1. the gas-phase dissociation c-C3H6 → C3H5 (SMILES [CH]1CC1) + H, parent molecule: cyclopropane: B2GP-PLYP-D3(BJ)//ωB97X-D3(BJ) (remark: not checked against measurements) bond dissociation energy at 0 K 4.53 eV
2. exit-channel complex of the gas-phase GaF3 + SiH3 → GaF2 + SiH3F abstraction, doublet state: ωB97X-D3(BJ) scissile Ga–F bond distance 2.21 Å, Ga-F Mayer bond order (bond broken by the reaction) 0.20, d(Si–F) for the bond formed by the reaction 1.66 Å, bond order (Mayer) of the Si–F bond formed on going from reactants to products 0.87